crystal & space group & system & functional & result \\
\hline
ZrTa3C2 & C2/m & on the lattice of TiTa3C2 & SCAN & N(E) within ~0.4 eV of E$_F$ 0.442 states/eV per atom \\
Y$_8$Te$_3$ & R$\bar{3}$m & at 8 GPa & r²SCAN & N(E) within ~0.4 eV of E$_F$ 0.942 states/eV per atom \\
Fe$_3$Pt$_2$Pd & Imma & spins ferromagnetic & r²SCAN & N(E) within ~0.4 eV of E$_F$ 0.630 states/eV per atom; spin polarisation in the vicinity of the Fermi level -57.28 %; largest local magnetic moment (spin contribution) 3.243 Bohr magnetons \\
HfV & Pm$\bar{3}$m & spins tetrahedral & GGA-PBEsol & N(E) within ~0.4 eV of E$_F$ 1.290 states/eV per atom; largest local magnetic moment (spin contribution) 1.581 Bohr magnetons; E − E(FM start) -84.24 meV per V atom \\
TiZr15 & Pm-3m & - & GGA-PBEsol & N(E) within ~0.4 eV of E$_F$ 1.772 states/eV per atom \\
In4SiS3 & Pmmm & - & DFT-LDA & N(E) within ~0.4 eV of E$_F$ 0.303 states/eV per atom \\
Ru$_4$Ag$_2$CuNi$_5$ & Cm & Cm order with 22% unlike pairs & r²SCAN & N(E) within ~0.4 eV of E$_F$ 0.834 states/eV per atom; spin polarisation in the vicinity of the Fermi level -28.77 %; largest local magnetic moment (spin contribution) 1.717 Bohr magnetons; E$_{rel}$ (reference: Cm ordering, 44% unlike pairs) -1.938 meV/atom \\
CaGaPb & P63/mmc & - & WC & N(E) within ~0.4 eV of E$_F$ 0.165 states/eV per atom \\
YScNb2Si2 & Ima2 & - & r2SCAN+SOC & N(E) within ~0.4 eV of E$_F$ 0.718 states/eV per atom \\
CdO & Fm$\bar{3}$m & - & optB88-vdW & N(E) within ~0.4 eV of E$_F$ 0.307 states/eV per atom; Γ-point frequency of the computational cell's topmost phonon branch 423.5 1/cm \\
Sr2AgHgBi2 & P3m1 & -0.75% biaxial strain in the (0001) plane & DFT-LDA & N(E) within ~0.4 eV of E$_F$ 0.259 states/eV per atom \\
Hf$_3$ZrSe$_3$Te$_5$ & P3m1 & at 2 GPa & optPBE-vdW & N(E) within ~0.4 eV of E$_F$ 0.265 states/eV per atom \\